r²SCAN predicts that the a-La$_{0.9}$Al$_{0.1}$O$_{1.5}$/3C-SiC interface (remark: a learned potential made the glass; this method failed its lab check) has a volumetric mass density of the gate dielectric of 5.835 g/cm3 and an electronic contribution to the insulator's dielectric constant of 4.055.